First-principles data

Within mBEEF, O2PbV (space group R-3m, #166) is found to have a computed energy gap of 0.0 eV.